DFT (PBEsol) run on InBCO, free-standing 2D crystal finished: mean NN distance = 1.876 Å, out-of-plane distance between the outermost atoms = 3.381 Å, cell length a = 2.979 Å, average of the 4 shortest interatomic distances from the In site = 2.082 Å